Calculated properties

Within r2SCAN ΔSCF, an O atom (neighbours Ga at 1.81 Å (which has 4 O), Ga at 1.83 Å (4 O), In at 2.26 Å (3 O); 2.77 Å from the defect) at an O vacancy holding one H (charge -1; as H on metal; the missing O was bonded to 4 In; nearest metals In at 1.9 Å, In at 2.0 Å, In at 2.5 Å, In at 2.7 Å and Ga at 3.6 Å) in amorphous InGaZnO4 with a low mass density of 5.53 g cm⁻³ (remark: not checked against measurements; a learned potential made the glass; metals trap two of the electrons, and in HSE06 such forms are almost never as stable as charge +1; includes a lasting rearrangement of the glass; without the cell's charged background, about 0.2 eV higher per unit of positive charge) is found to have an O 1s core-level binding energy shift relative to the O average in the defect-free film of 0.12 eV. Within HSE06 ΔSCF on r2SCAN geometries, C on Al's site next to C on O's site in alpha-Al2O3 [R-3c] (charge +3, atom: O with 1 C at 1.38 Å and 2 Al at 1.91 to 2.12 Å, 1.4 Å from the defect) (remark: such values missed their lab check) is found to have an O 1s BE shift vs. pristine crystal of 2.66 eV. Y on Zr's site next to interstitial H in HfZrO4 [Pc] (polar orthorhombic phase, Hf and Zr in alternate (001) planes, charge 0, atom: O with 1 Hf at 2.06 Å, 1 Zr at 2.08 Å and 1 Y at 2.15 Å, 2.1 Å from the defect) was studied in PBEsol ΔSCF on r2SCAN geometries (remark: such values missed their lab check), where its O 1s XPS chemical shift vs. the equivalent site in the defect-free crystal equals -0.28 eV and its ΔEB(O 1s) relative to the perfect-crystal O site average equals -0.50 eV. An O atom (of a hydroxyl; neighbours In at 2.08 Å (which has 6 O), In at 2.18 Å (5 O); H at 0.995 Å; 1.0 Å from the defect) at interstitial H (charge -1; as a hydroxyl; nearest metals In at 2.5 Å, Ga at 2.5 Å, In at 2.6 Å, In at 2.6 Å and In at 2.9 Å) in amorphous In-Ga oxide (In:Ga = 2:1) was studied in LAK ΔSCF on r2SCAN geometries (remark: a learned potential made the glass; it may ionize in a larger cell; metals trap two of the electrons, and in HSE06 such forms are almost never as stable as charge +1; includes a lasting rearrangement of the glass; without the cell's charged background, about 0.2 eV higher per unit of positive charge), where its O 1s core-level binding energy shift relative to the O average in the defect-free film equals 0.50 eV. Within HSE06 ΔSCF, an O atom (bonded to 2 Si at 1.62 to 1.63 Å with an angle of 129°; 3.4 Å from the defect's centre; 2.0 Å into the amorphous SiO2 from the interface) at a Si dangling bond (backed by three Si) with added F (charge 0; 0.6 Å into the Si from the interface) in a stack of nitrided SiO2 film on the Si(001) substrate (remark: atoms' shifts narrowly missed their lab check; one small model of the interface) is found to have an O 1s binding energy shift relative to the average inside the defect-free amorphous SiO2 of -0.27 eV. Within RPBE ΔSCF on r2SCAN+rVV10 geometries, an O atom (bonded to C, and to Ru of the surface; one of 3 alike) of intact adsorbed tricarbonyl(1,3-cyclohexadiene)ruthenium on pristine ruthenium (0001) substrate (areal coverage of 0.99 per square nanometer) (remark: not checked against measurements; at best metastable, as a reacted form is lower) is found to have a core-level O 1s binding-energy shift (relative to O bonded to C in gaseous Ru(chd)(CO)3, after adding the adsorbate-free surface's work function) of -3.24 eV. An O atom (in C6H18HfN3O3; bonded to 2 O) of the adsorbed product of the step O-Hf(NMe2)3* + O3 → O-Hf(NMe2)2(NMeCH2-OOOH)* (earlier: Hf(NMe2)4 binds at O-H and loses NMe2 as HNMe2) on HfO2(-111) (monoclinic, hydroxylated, 2.3 terminal OH nm⁻² + 2.3 bridging OH nm⁻²) (areal coverage of 0.76 per square nanometer) was studied in r2SCAN ΔSCF on r2SCAN+rVV10 geometries (remark: not checked against measurements; the product may have lower forms; less sure, as electrons probably drifted into a level that the hole pulls down), where its core-level O 1s binding-energy shift (relative to O bonded to 2 O in gaseous O3) equals -8.05 eV and its final-state (screening) part of the O 1s shift (relative to O bonded to 2 O in gaseous O3) equals -3.47 eV. Within HSE06 ΔSCF, an O atom (bonded to 2 Si at 1.61 to 1.62 Å with an angle of 132°; 2.9 Å into the amorphous SiO2 from the Si/SiO2 interface at the channel's upper face) in a stack of Al-doped HfO2/SiO2/Si(001) (remark: atoms' shifts narrowly missed their lab check; one small model of the interface) is found to have a ΔEB(O 1s) relative to the average inside the amorphous SiO2 on the upper channel face of -0.06 eV. Within r2SCAN ΔSCF, interstitial N next to interstitial O in diamond cubic Si [Fd-3m] (charge +1, atom: O with 3 Si at 1.77 to 1.83 Å, part of the defect) (remark: such values missed their lab check; one k-point can split like atoms by about 0.3 eV) is found to have an O 1s BE shift referenced to the O_i defect with charge 0 of 2.09 eV, an initial-state term of ΔEB(O 1s) (reference: interstitial O, defect charge 0) of 2.35 eV and a final-state relaxation contribution to the O 1s BE shift (reference: O interstitial at charge 0) of -0.26 eV. Within HSE06 ΔSCF on r2SCAN geometries, the O(i)–H(i) center in beta-gallia (charge +1, on the O site with 3 Ga at 1.84 to 1.94 Å, atom: O with 1 O at 1.43 Å and 2 Ga at 1.87 to 1.95 Å, bonded to the defect's own O) (remark: such values missed their lab check) is found to have an O 1s XPS chemical shift vs. the equivalent site in the defect-free crystal of 2.54 eV and a ΔEB(O 1s) relative to the perfect-crystal O site average of 2.31 eV. Within PBEsol ΔSCF on HSE06 geometries, an O atom (bonded to 4 Hf at 2.05 to 2.27 Å; 2.6 Å from the defect's centre; 4.4 Å into the amorphous HfO2 from the interface) at an O vacancy (charge 0; 4.2 Å into the amorphous HfO2 from the interface) in a stack of HfO2 on Si(001) (remark: atoms' shifts narrowly missed their lab check; one small model of the interface) is found to have an O 1s binding energy shift relative to the average inside the defect-free amorphous HfO2 of 0.43 eV, an O 1s initial-state shift with respect to the average binding energy in the interior of the amorphous HfO2 without the defect of 0.45 eV and an O 1s final-state shift, referenced to the mean peak position in the interior of the pristine amorphous HfO2 of -0.02 eV. An O atom (in C7H9O2Si; bonded to C and Si; accepting an H bond from O) of the adsorbed product of the step O-SiPh(OMe)2* + H2O → O-SiPh(OH)(OMe)* + MeOH (earlier: SiPh(OMe)3 binds at O-H and loses OMe as MeOH) on α-cristobalite SiO2(101) with 4.9 single silanols per nm² (coverage 0.61 per nm²) was studied in r2SCAN ΔSCF on r2SCAN+rVV10 geometries (remark: not checked against measurements; the product may have lower forms), where its core-level O 1s binding-energy shift (relative to O bonded to C and Si in gaseous SiPh(OMe)3) equals 0.18 eV, its initial-state part of the O 1s shift (relative to O bonded to C and Si in gaseous SiPh(OMe)3) equals 0.93 eV and its final-state (screening) part of the O 1s shift (relative to O bonded to C and Si in gaseous SiPh(OMe)3) equals -0.75 eV. Within PBEsol ΔSCF on HSE06 geometries, an O atom (bonded to 1 Zn at 1.95 Å and 2 Hf at 2.05 to 2.16 Å; 4.1 Å from the defect's centre; at the interface) at an O vacancy with added 2 H (charge +4; 1.2 Å into the amorphous InGaZn4O7 from the interface) in a stack of bilayer of a-HfO2 on top of a-InGaZn4O7 (remark: atoms' shifts narrowly missed their lab check; one small model of the interface; includes a wider rearrangement of the stack; the passivant doesn't stay bonded at the defect) is found to have a XPS binding-energy shift of O 1s from the same atom's defect-free value of 0.49 eV, an initial-state contribution to the O 1s core-level shift relative to the same atom without the defect of 0.47 eV and a final-state (screening) contribution to the O 1s binding energy shift relative to the same atom in the defect-free structure of 0.02 eV. An O atom (bonded to 4 Zr at 2.16 to 2.46 Å; 2.8 Å from the defect's centre; 4.4 Å into the monoclinic ZrO2(010) from the electrode's outer plane) at Cl on O's site (2.1 Å into the monoclinic ZrO2(010) from the electrode's outer plane) in a stack of monoclinic ZrO2(010) sandwiched between TiN(001) electrodes with an excess of 5.5 O atoms/nm² was studied in r2SCAN ΔSCF (remark: atoms' shifts narrowly missed their lab check; one small model of the interface; the shift's zero is unsure by a few tenths of an eV), where its O 1s XPS chemical shift relative to the average binding energy 3–5.5 Å from the metal electrode in defect-free monoclinic ZrO2(010) equals 0.03 eV. Within HSE06 ΔSCF, an O atom (bonded to 1 Zr at 2.08 Å and 2 Hf at 2.12 to 2.16 Å; 4.4 Å into the amorphous Hf0.5Zr0.5O2 from the SiO2/Hf0.5Zr0.5O2 interface nearest the channel's upper face) in a stack of Hf0.5Zr0.5O2/SiO2/(001) Si heterostructure (remark: atoms' shifts narrowly missed their lab check; one small model of the interface; includes this model's interface dipole) is found to have a ΔEB(O 1s) relative to the average inside the amorphous SiO2 on the upper channel face of -1.73 eV. Within LAK ΔSCF on r2SCAN geometries, an O atom (of a hydroxyl; neighbours Ga at 1.86 Å (which has 4 O), In at 2.13 Å (5 O); H at 0.973 Å; 0.97 Å from the defect) at interstitial H (charge +1; as a hydroxyl; nearest metals Ga at 2.3 Å, Zn at 2.7 Å, In at 2.7 Å, Ga at 2.9 Å and In at 2.9 Å) in amorphous InGaZnO_x (In/Ga/Zn molar ratio 1/3/2) (remark: a learned potential made the glass; without the cell's charged background, about 0.2 eV higher per unit of positive charge) is found to have an O 1s core-level binding energy shift relative to the O average in the defect-free film of 2.09 eV.